Computed values

Crystal; Space group; System; Theory; Remark; Result; experiment
zinc-blende CdTe; F-43m; In on Cd's site; r2SCAN+rVV10 with HSE06 band edges; -; "transition level above valence band (+1/0) 1.56 eV; transition level below conduction band (+1/0) 0.01 eV"; CdTe (F-43m): defect level below the conduction band = 14 meV, or 0.014 eV (for In, donor), defect level below the conduction band = 14 meV (for In, shallow donor)
Si₃Sr₅; No. 140; (001)-oriented surface, half a layer of Si termination above 2 Sr; r2SCAN; -; tensile surface stress averaged over directions -0.7 N/m; -
α-YSF; P4/nmm; S on F's site, in the growth that favours it most; r2SCAN with HSE06 band edges; further charges may be stable; "formation energy with Fermi level at valence band top (charge +1) 1.00 eV; formation energy with Fermi level at valence band top (charge -1) 2.94 eV"; -
BeHg₂Te₃; No. 36; (110)-oriented surface, Te termination above HgBeTe, from the bulk band edges; HSE06; -; ionization potential 5.31 eV; -